Calculated properties

Ag4SnGe3P4H12I8Br4 [P1, triclinic] by HSEsol → computed band gap E_g 1.72 eV
Ra2CdO3 [Pnma] by HSE06 → computed band gap E_g 2.79 eV
Na20Ag4Ge7TeSe28 [P1, triclinic] by HSEsol → computed band gap E_g 2.07 eV
Ag3Bi4AuCr16O56 [I4] by G0W0 with spin-orbit coupling → computed band gap E_g 1.72 eV
Mn4NiSb2 [I4/mcm, tetragonal] by r2SCAN → computed band gap E_g 0.00 eV
SrLaInS4 [Pnma] by HSE06 → computed band gap E_g 2.57 eV
Be12GeSi8B3C9N3 [P31m, trigonal] by HSE06 → computed band gap E_g 1.22 eV
SrLa2Co2ThO8 [P4/mmm, tetragonal] by HSE06 → computed band gap E_g 2.85 eV
Ta6Ni16Ge3Si4 [I4/mmm] by r2SCAN → computed band gap E_g 0.00 eV
MnGe16MoSi6O48 [P1, triclinic] by HSE06 → computed band gap E_g 1.85 eV
Ti6Ru7Al [R-3, rhombohedral] by r2SCAN → computed band gap E_g 0.00 eV
BSb [F-43m] by HSE06 → computed band gap E_g 1.22 eV
ZrRuSe [P4/nmm, tetragonal] by r2SCAN → computed band gap E_g 0.00 eV
Ba13Au14Bi14 [P-3, trigonal] by r2SCAN → computed band gap E_g 0.00 eV
Mg11Ni24VO36 [Cmmm, orthorhombic] by r2SCANh → computed band gap E_g 1.73 eV
RuOF2 [P6/mmm, hexagonal] by HSE06 → computed band gap E_g 2.32 eV